r²SCAN+rVV10 gives ordered Cd0.25Zn0.75S (P-43m, cubic) a volume per atom of 21 Å3/atom. r²SCAN+D4 predicts that La2Ge2Se (R-3m, rhombohedral) has a volume per atom of 26 Å3/atom. r2SCAN meta-GGA gives ZnLa3O (Imma, orthorhombic) a volume per atom of 25 Å3/atom. HSE06+D3 predicts that GaAgCs2F6 (Fm-3m, cubic) has a volume per atom of 17 Å3/atom. r2SCAN meta-GGA predicts that ScZnAl2 (P4/mmm) has a volume per atom of 17 Å3/atom. r2SCAN meta-GGA predicts that CuZr4P (P4/mcc, tetragonal) has a volume per atom of 19 Å3/atom. r2SCAN meta-GGA gives Pt2LaCaP2 (P-3m1, trigonal) a volume per atom of 21 Å3/atom. r²SCAN+rVV10 predicts that CuTi4Se8 (F-43m) has a volume per atom of 21 Å3/atom.